DFT results

With r2SCAN+rVV10 shifted to the HSE06 gap, we obtain for the barium tin phosphide BaSn₂P₂ in No. 105 a static index of refraction (electronic only) of 3.27, a high-frequency dielectric constant of 10.7, an index of refraction n for 589 nm light of 4.15, a Δn (long-wavelength limit) of 0.278, a birefringence Δn at 589 nm of 0.381 and an energy at which direct absorption first reaches 1 per micrometre of 1.68 eV.
With r2SCAN+rVV10 shifted to the HSE06 gap, we obtain for the barium cadmium bromide BaCd₃Br₈ in No. 166 a static index of refraction (electronic only) of 1.93, a high-frequency dielectric constant of 3.72, an index of refraction n for 589 nm light of 1.98, a Δn (long-wavelength limit) of 0.035, a birefringence Δn at 589 nm of 0.035 and a νd of 24.
Calculations on the sodium cobalt palladium oxide Na₃CoPd₃O₈ in No. 12 with r2SCAN+U shifted to the HSE06 gap yield a static index of refraction (electronic only) of 2.53, a high-frequency dielectric constant of 6.42, an index of refraction n for 589 nm light of 3.02, a Δn (long-wavelength limit) of 0.572, a birefringence Δn at 589 nm of 1.188 and an energy at which direct absorption first reaches 1 per micrometre of 1.80 eV.
With r2SCAN shifted to the HSE06 gap, we obtain for the sodium calcium mercury fluoride Na₂CaHgF₆ in No. 146 a static index of refraction (electronic only) of 1.48, a high-frequency dielectric constant of 2.18, an index of refraction n for 589 nm light of 1.49, a Δn (long-wavelength limit) of 0.012, a birefringence Δn at 589 nm of 0.013 and a νd of 55.
Calculations on Y₄N₂S₃ in No. 58 with r2SCAN shifted to the HSE06 gap yield a static index of refraction (electronic only) of 2.45, a high-frequency dielectric constant of 5.99, an index of refraction n for 589 nm light of 2.59, a Δn (long-wavelength limit) of 0.071, a birefringence Δn at 589 nm of 0.098 and an energy at which direct absorption first reaches 1 per micrometre of 2.61 eV.
Calculations on Mn₂ZrF₈·6H₂O in No. 15 with r2SCAN+U+rVV10 shifted to the HSE06 gap yield a static index of refraction (electronic only) of 1.50, a high-frequency dielectric constant of 2.26, an index of refraction n for 589 nm light of 1.51, a Δn (long-wavelength limit) of 0.014, a birefringence Δn at 589 nm of 0.014 and a νd of 80.
With r2SCAN shifted to the HSE06 gap, we obtain for Ti₃AlCa₄Si₄O₁₉F in No. 2 a static index of refraction (electronic only) of 1.87, a high-frequency dielectric constant of 3.50, an index of refraction n for 589 nm light of 1.91, a Δn (long-wavelength limit) of 0.121, a birefringence Δn at 589 nm of 0.140 and a νd of 30.
With r2SCAN+rVV10 shifted to the HSE06 gap, we obtain for MgSrBaSbP in No. 36 a static index of refraction (electronic only) of 2.85, a high-frequency dielectric constant of 8.13, an index of refraction n for 589 nm light of 3.39, a Δn (long-wavelength limit) of 0.052, a birefringence Δn at 589 nm of 0.438 and an energy at which direct absorption first reaches 1 per micrometre of 1.38 eV.
With r2SCAN shifted to the HSE06 gap, we obtain for LaRa₂SbO₆ in No. 225 a static index of refraction (electronic only) of 1.96, a high-frequency dielectric constant of 3.86, an index of refraction n for 589 nm light of 2.00, a νd of 43, an energy at which direct absorption first reaches 1 per micrometre of 6.04 eV and a calculated E_onset − Eg of 0.57 eV.
Calculations on Ag₆AtCl₅ in No. 12 with r2SCAN shifted to the HSE06 gap + spin-orbit coupling yield a static index of refraction (electronic only) of 2.23, a high-frequency dielectric constant of 4.95, an index of refraction n for 589 nm light of 2.35, a Δn (long-wavelength limit) of 0.006, a birefringence Δn at 589 nm of 0.041 and an energy at which direct absorption first reaches 1 per micrometre of 2.27 eV.
Calculations on the barium indium phosphide BaIn₂P₂ in No. 194 with r2SCAN+rVV10 shifted to the HSE06 gap yield a static index of refraction (electronic only) of 3.27, a high-frequency dielectric constant of 10.7, an index of refraction n for 589 nm light of 4.04, a Δn (long-wavelength limit) of 0.233, a birefringence Δn at 589 nm of 0.587 and an energy at which direct absorption first reaches 1 per micrometre of 1.07 eV.
With r2SCAN shifted to the HSE06 gap, we obtain for the cadmium hafnium oxide CdHfO₃ in No. 62 a static index of refraction (electronic only) of 2.08, a high-frequency dielectric constant of 4.34, an index of refraction n for 589 nm light of 2.13, a Δn (long-wavelength limit) of 0.022, a birefringence Δn at 589 nm of 0.024 and a νd of 33.
With r2SCAN+rVV10 shifted to the HSE06 gap, we obtain for C₇H₁₅B₁₀CoS₂ in No. 2 a static index of refraction (electronic only) of 1.91, a high-frequency dielectric constant of 3.66, an index of refraction n for 589 nm light of 2.01, a Δn (long-wavelength limit) of 0.156, a birefringence Δn at 589 nm of 0.243 and an energy at which direct absorption first reaches 1 per micrometre of 2.68 eV.
With r2SCAN+rVV10 shifted to the HSE06 gap, we obtain for the rubidium terbium zirconium sulfide Rb₂Tb₂ZrS₆ in No. 12 a static index of refraction (electronic only) of 2.23, a high-frequency dielectric constant of 4.98, an index of refraction n for 589 nm light of 2.38, a Δn (long-wavelength limit) of 0.166, a birefringence Δn at 589 nm of 0.227 and a νd of 10.
Calculations on solongoite (Ca₂B₃O₈H₄Cl) with r2SCAN shifted to the HSE06 gap yield a static index of refraction (electronic only) of 1.64, a high-frequency dielectric constant of 2.68, an index of refraction n for 589 nm light of 1.65, a Δn (long-wavelength limit) of 0.036, a birefringence Δn at 589 nm of 0.037 and a νd of 70.
With r2SCAN+rVV10 shifted to the HSE06 gap, we obtain for GaSn4Sb5 in R3m a static index of refraction (electronic only) of 3.68, a high-frequency dielectric constant of 13.5, an index of refraction n for 589 nm light of 4.13, a Δn (long-wavelength limit) of 0.095, a birefringence Δn at 589 nm of 0.505 and an energy at which direct absorption first reaches 1 per micrometre of 1.12 eV.
Calculations on Mn2Ga4O9 in C2/c with r2SCAN+U shifted to the HSE06 gap yield a static index of refraction (electronic only) of 2.06, a high-frequency dielectric constant of 4.25, an index of refraction n for 589 nm light of 2.13, a Δn (long-wavelength limit) of 0.153, a birefringence Δn at 589 nm of 0.181 and a νd of 19.
Calculations on the sodium barium tungsten oxide Na₂Ba₄W₂O₁₁ in No. 38 with r2SCAN shifted to the HSE06 gap yield a static index of refraction (electronic only) of 1.96, a high-frequency dielectric constant of 3.83, an index of refraction n for 589 nm light of 2.00, a Δn (long-wavelength limit) of 0.047, a birefringence Δn at 589 nm of 0.056 and a νd of 31.
With r2SCAN+U shifted to the HSE06 gap, we obtain for the rubidium iron oxide Rb₅Fe₃O₆ in No. 122 a static index of refraction (electronic only) of 1.82, a high-frequency dielectric constant of 3.30, an index of refraction n for 589 nm light of 1.88, a Δn (long-wavelength limit) of 0.012, a birefringence Δn at 589 nm of 0.016 and a νd of 17.
With r2SCAN+rVV10 shifted to the HSE06 gap, we obtain for the thallium bismuth chromium selenide Tl₃Bi₂CrSe₆ in No. 12 a static index of refraction (electronic only) of 3.81, a high-frequency dielectric constant of 14.5, an index of refraction n for 589 nm light of 4.65, a Δn (long-wavelength limit) of 0.132, a birefringence Δn at 589 nm of 0.104 and an energy at which direct absorption first reaches 1 per micrometre of 1.24 eV.
Calculations on orthorhombic VCuLiO₄ with r2SCAN shifted to the HSE06 gap yield a static index of refraction (electronic only) of 2.11, a high-frequency dielectric constant of 4.45, an index of refraction n for 589 nm light of 2.17, a Δn (long-wavelength limit) of 0.164, a birefringence Δn at 589 nm of 0.186 and a νd of 24.
With r2SCAN shifted to the HSE06 gap, we obtain for Rb₃ErP₂O₈ in No. 164 a static index of refraction (electronic only) of 1.62, a high-frequency dielectric constant of 2.62, an index of refraction n for 589 nm light of 1.63, a Δn (long-wavelength limit) of 0.011, a birefringence Δn at 589 nm of 0.011 and a νd of 69.
Calculations on beta-U₃O₈ with r2SCAN+U shifted to the HSE06 gap yield a static index of refraction (electronic only) of 2.17, a high-frequency dielectric constant of 4.73, an index of refraction n for 589 nm light of 2.26, a Δn (long-wavelength limit) of 0.122, a birefringence Δn at 589 nm of 0.124 and a νd of 18.
Calculations on LiMg2OsH7 in P63/mmc with r2SCAN shifted to the HSE06 gap yield a static index of refraction (electronic only) of 1.99, a high-frequency dielectric constant of 3.95, an index of refraction n for 589 nm light of 2.03, a Δn (long-wavelength limit) of 0.091, a birefringence Δn at 589 nm of 0.102 and a νd of 32.
Calculations on Na3LiPu3S8 in R-3m with r2SCAN shifted to the HSE06 gap yield a static index of refraction (electronic only) of 2.53, a high-frequency dielectric constant of 6.43, an index of refraction n for 589 nm light of 2.63, a Δn (long-wavelength limit) of 0.479, a birefringence Δn at 589 nm of 0.577 and an energy at which direct absorption first reaches 1 per micrometre of 1.56 eV.
Calculations on the lithium strontium lead chloride Li₂SrPbCl₆ in No. 146 with r2SCAN shifted to the HSE06 gap + spin-orbit coupling yield a static index of refraction (electronic only) of 1.87, a high-frequency dielectric constant of 3.48, an index of refraction n for 589 nm light of 1.91, a Δn (long-wavelength limit) of 0.038, a birefringence Δn at 589 nm of 0.043 and a νd of 25.
Calculations on In₃OCl₇ in No. 156 with r2SCAN+rVV10 shifted to the HSE06 gap yield a static index of refraction (electronic only) of 1.86, a high-frequency dielectric constant of 3.48, an index of refraction n for 589 nm light of 1.90, a Δn (long-wavelength limit) of 0.039, a birefringence Δn at 589 nm of 0.040 and a νd of 32.
Calculations on the sodium silver beryllium fluoride NaAgBe₂F₆ in No. 15 with r2SCAN shifted to the HSE06 gap yield a static index of refraction (electronic only) of 1.43, a high-frequency dielectric constant of 2.04, an index of refraction n for 589 nm light of 1.44, a Δn (long-wavelength limit) of 0.004, a birefringence Δn at 589 nm of 0.004 and a νd of 94.
With r2SCAN shifted to the HSE06 gap, we obtain for the magnesium indium vanadium sulfide Mg₂In₃VS₈ in No. 166 a static index of refraction (electronic only) of 2.35, a high-frequency dielectric constant of 5.53, an index of refraction n for 589 nm light of 2.50, a Δn (long-wavelength limit) of 0.080, a birefringence Δn at 589 nm of 0.147 and an energy at which direct absorption first reaches 1 per micrometre of 2.30 eV.
Calculations on the cerium tantalum oxide CeTa₄O₁₂ in No. 139 with r2SCAN shifted to the HSE06 gap yield a static index of refraction (electronic only) of 2.19, a high-frequency dielectric constant of 4.82, an index of refraction n for 589 nm light of 2.31, a Δn (long-wavelength limit) of 0.175, a birefringence Δn at 589 nm of 0.194 and a νd of 11.
Calculations on YCrF6 in C2/m with r2SCAN+U+rVV10 shifted to the HSE06 gap yield a static index of refraction (electronic only) of 1.54, a high-frequency dielectric constant of 2.38, an index of refraction n for 589 nm light of 1.55, a Δn (long-wavelength limit) of 0.077, a birefringence Δn at 589 nm of 0.079 and a νd of 75.
With r2SCAN shifted to the HSE06 gap, we obtain for Na2LiAlH6 in R-3 a static index of refraction (electronic only) of 1.79, a high-frequency dielectric constant of 3.22, an index of refraction n for 589 nm light of 1.84, a Δn (long-wavelength limit) of 0.003, a birefringence Δn at 589 nm of 0.004 and a νd of 25.